Calculated properties

PBEsol ΔSCF on r²SCAN+rVV10 geometries gives a surface Al atom (bonded to 5 O, and to N of the adsorbate; 0.2 Å below the adsorbate-free surface's top heavy atom) beside intact adsorbed aniline on pristine (11̄02) facet of α-phase Al₂O₃ (at a coverage of 0.82/nm²) an aluminum 2p3/2 core-electron binding energy shift (ΔCEBE) from the same level in the substrate of -0.02 eV. r²SCAN ΔSCF on r²SCAN+rVV10 geometries predicts that a surface Al atom (bonded to 3 N; 2.8 Å below the adsorbate-free surface's top heavy atom) beside intact adsorbed BF3 on bare (101̄0) face of AlN (at a coverage of 1.08/nm²) (remark: its lab check passed, but had no case like this; at best metastable, as a reacted form is lower; a bond of the surface opens) has an aluminum 2p3/2 core-electron binding energy shift (ΔCEBE) from the same level in the substrate of 1.06 eV, an initial-state contribution to the Al 2p3/2 core-level shift relative to the substrate peak of 1.06 eV and an Al 2p3/2 XPS shift due to final-state effects, measured from the substrate's own peak of 0.00 eV.